PBEsol run on MnPdTe4 in C2/m, (010) surface, 8.0 Å film finished: electron work function = 4.72 eV
BEEF-vdW run on SrLa2Cu6 in P6/mmm, no. 191, (10-10)-oriented surface, 6.4 Å thick layer finished: electron work function = 3.46 eV
HSE06 run on RuCoGaGe in F-43m, (110) surface, 8.3 Å film finished: electron work function = 4.88 eV
r2SCAN run on BaPd2Sb2 in P4/nmm, no. 129, (100)-oriented surface, 9.4 Å thick layer finished: electron work function = 3.78 eV